Ta4PtNi in P4/mcc by WC (remark: doubtful: it includes the strain energy of another functional's geometry) -> formation enthalpy -0.3 eV/atom